{"formula": "LaTbNBr3", "sg": "C2/m", "xc": "r2SCAN+rVV10", "lanthanum 5d occupation number per atom": 1.5, "centroid of the occupied La 5d PDOS (E_VBM = 0) [eV]": -2.31, "lanthanum 4f occupation number per atom": 0.2, "centroid of the occupied La 4f PDOS (E_VBM = 0) [eV]": -1.30, "terbium 5d occupation number per atom": 1.6, "centroid of the occupied Tb 5d PDOS (E_VBM = 0) [eV]": -2.31}
{"formula": "Ni9SnGe2", "sg": "P4/mmm, tetragonal", "xc": "r²SCAN", "free-carrier plasma energy without interband screening [eV]": 1.92, "lowest of the three principal unscreened plasma energies [eV]": 1.78, "lowest-energy plasmon [eV]": 17.63, "−ε′/ε″ (633 nm)": 0.66, "solar-weighted absorptance of an optically thick sample [%]": 33, "fraction of daylight transmitted by a 10-nm-thick film [%]": 22}
{"formula": "Rb2BiCo3F12", "sg": "C2/m, monoclinic", "xc": "r2SCAN+U", "net spin magnetic moment including spin–orbit interaction [μB per formula unit]": 2.00}
{"formula": "CaNiPd2Ga4", "sg": "R-3m, rhombohedral", "xc": "r²SCAN", "compression modulus [GPa]": 88}